First-principles data

Formula; Method; Remark; Result
amorphous HfO2-ZrO2-Al2O3-SiO2 (molar ratio 51.9:32.8:5.8:9.5); r²SCAN; a learned potential made the glass; static k value 19.5
amorphous Se56.2Ge24Te19.8; r2SCAN+D3; a learned potential made the glass; formation energy per atom -0.111 eV per atom